Relaxed structures from a DFT study of the gas-phase ligand exchange PtH3F3 + BH3 → PtH4F2 + BH2F

They can include metastable forms and fragments. Learned potentials proposed many of the starting structures.

The reactants' complex (1 B, 3 F, 6 H and 1 Pt atoms, triplet), relaxed in ωB97X-D3(BJ):
11
pbc="F F F"
Pt -0.129 -0.268 -1.277
F -1.81 0.307 -0.441
F 0.402 -0.82 0.945
F 1.215 1.126 -0.956
H 0.933 -1.146 -1.984
H -0.468 0.083 -2.701
H -0.782 -1.611 -1.69
B 0.27 0.154 1.919
H 0.531 -0.117 3.047
H 0.531 1.328 1.471
H -0.692 0.965 1.667
